Q: What does DFT (r2SCAN) give for Ti$_3$SnH (Pm-3m) (remark: the magnetic order is undecided)?
A: The largest site-resolved magnetic moment is 0.26 μB, the magnetization is 0.00 T, the magnitude of the spin polarization at the Fermi level is 0.0 % and the energy of the lowest non-ferromagnetic order relative to the ferromagnetic state is -3 meV per magnetic atom.

Q: What does LAK give for Li$_3$P (trilithium phosphide) (R3m)?
A: The formation energy from the elements is -0.73 eV per atom.

Q: What does DFT (r2SCAN) give for YHSe (P-6m2)?
A: The cell volume per atom is 16.7 Å^3/atom.

Q: What does r2SCAN+U+rVV10 fit to orders give for Mn$_4$AsCl$_5$ (P2/m) (transition: Néel)?
A: The paramagnetic Curie temperature θ$_p$ by total-energy mapping of magnetic orders is -265 K.

Q: What does HSE06+D3 give for IrTaTe$_4$ (C2/m)?
A: The density ρ is 10.02 g/cm3.

Q: What does DFT (r2SCAN) give for Li$_2$MnTeSe (I2$_1$2$_1$2$_1$)?
A: The maximal altermagnetic spin-splitting energy is 0.47 eV, the average AM spin splitting is 0.069 eV and the altermagnetic (AM) stabilisation energy ΔE = min(E$_{non}$-AM) − min(E$_{AM}$) is 17.8 meV per magnetic atom.

Task: estimate the DFT (r2SCAN) result for Fe2NiPd (Pmmm).
Answer: net magnetic moment μ 1.76 Bohr magnetons per atom

Q: What does DFT (r2SCAN) give for Sc$_5$OsTl$_3$ (P6$_3$/mcm)?
A: The cell volume per atom is 22.4 Å^3/atom.

Task: estimate the r2SCAN+U result for La$_2$NiGeO$_6$ (R-3).
Answer: cell volume per atom 11.8 Å^3/atom

Task: estimate the r2SCAN+U result for RbMnF$_3$ (rubidium trifluoromanganate) (P6$_3$/mmc).
Answer: largest site-resolved magnetic moment 4.25 μB, magnetization 0.00 T and energy of the lowest non-ferromagnetic order relative to the ferromagnetic state -24.3 meV per magnetic atom

Task: estimate the DFT (r2SCAN) result for ThFe$_4$As$_2$ (P4$_2$/mnm).
Answer: cell volume per atom 15.8 Å^3/atom

Task: estimate the DFT (r2SCAN) result for Li4Ca(BO3)2 (Pnnm).
Answer: density ρ 2.40 g/cm3, energy relative to competing phases -5 meV per atom and cohesion energy 5.54 eV per atom

Task: estimate the DFT (r2SCAN) result for Li$_2$Mn$_3$CuAs$_3$ (Pmmn).
Answer: cell volume per atom 17.4 Å^3/atom

Task: estimate the r2SCAN+rVV10 result for KLaTc$_2$O$_6$ (Pmma).
Answer: cell volume per atom 12.3 Å^3/atom

Q: What does hybrid DFT (HSE06) give for Cs$_2$CrF$_5$ (P4/mmm)?
A: The net magnetic moment μ is 0.00 Bohr magnetons per atom.

Task: estimate the DFT (r2SCAN) result for AgRhF$_6$ (P-1).
Answer: density ρ 5.01 g/cm3, energy relative to competing phases -63 meV per atom and cohesion energy 3.29 eV per atom